Calculated properties

gaseous ReI, name: rhenium monoiodide; CCSD(T)//ωB97X-D3(BJ) (remark: not checked against measurements; probably a little low, as the bonds to iodine come out too short); vertical detachment energy (VDE) of the anion 1.97 eV
gaseous Fe(CO)4, name: tetracarbonyliron; r2SCAN-D4//ωB97X-D3(BJ) (remark: not checked against measurements); vertical detachment energy (VDE) of the anion 3.10 eV
gaseous W(OH), name: hydroxotungsten; PBE0-D3(BJ)//ωB97X-D3(BJ) (remark: not checked against measurements); vertical detachment energy (VDE) of the anion 0.91 eV
gaseous TaCl2(OH), name: dichloro(hydroxo)tantalum; CCSD(T)//ωB97X-D3(BJ) (remark: not checked against measurements); vertical detachment energy (VDE) of the anion 1.47 eV
gaseous MoO(acac), name: (acetylacetonato)oxomolybdenum; PBE0-D3(BJ)//ωB97X-D3(BJ) (remark: not checked against measurements); vertical detachment energy (VDE) of the anion 1.02 eV
gaseous CH2NHMe, name: methylaminomethyl radical; ωB97M-V//ωB97X-D3(BJ) (remark: not checked against measurements; more diffuse functions might bind the anion more; the ion is at best metastable); vertical detachment energy (VDE) of the anion 0.09 eV
gaseous MnO(OH)2, name: dihydroxooxomanganese; CCSD(T)//ωB97X-D3(BJ) (remark: not checked against measurements); vertical detachment energy (VDE) of the anion 3.24 eV
gaseous CoCp(N2), name: (cyclopentadienyl)(dinitrogen)cobalt; B2GP-PLYP-D3(BJ)//ωB97X-D3(BJ) (remark: not checked against measurements; spin-contaminated; not a one-electron transition, so may not be a spectrum's first strong band); vertical detachment energy (VDE) of the anion 1.29 eV
gaseous C2N2, name: cyanogen; r2SCAN-D4//ωB97X-D3(BJ) (remark: not checked against measurements); vertical detachment energy (VDE) of the anion 0.94 eV
gaseous MoO2I, name: iododioxomolybdenum; ωB97M-V//ωB97X-D3(BJ) (remark: not checked against measurements; probably a little low, as the bonds to iodine come out too short); vertical detachment energy (VDE) of the anion 3.08 eV
gaseous WOS, name: oxosulfidotungsten; ωB97M-V//ωB97X-D3(BJ) (remark: not checked against measurements); vertical detachment energy (VDE) of the anion 2.78 eV
gaseous ZrCl(OMe)3, name: chlorotrimethoxozirconium; PBE0-D3(BJ)//ωB97X-D3(BJ) (remark: not checked against measurements; the ion is at best metastable); vertical detachment energy (VDE) of the anion 1.43 eV
gaseous Zr(OEt)2, name: diethoxozirconium; PBE0-D3(BJ)//ωB97X-D3(BJ) (remark: not checked against measurements); vertical detachment energy (VDE) of the anion 0.58 eV
gaseous n-Si4H10, name: tetrasilane; B2GP-PLYP-D3(BJ)//ωB97X-D3(BJ) (remark: not checked against measurements); vertical detachment energy (VDE) of the anion 0.95 eV
gaseous SiF2(NH3), name: amminedifluorosilicon; B2GP-PLYP-D3(BJ)//ωB97X-D3(BJ) (remark: not checked against measurements; the ion is at best metastable); VDE (anion optimizes to a loose complex of fragments) 0.73 eV
gaseous Mo(SiMe3)F5, name: pentafluoro(trimethylsilyl)molybdenum; r2SCAN-D4//ωB97X-D3(BJ) (remark: not checked against measurements; lacks the spin-orbit correction); VDE (anion optimizes to a loose complex of fragments) 3.22 eV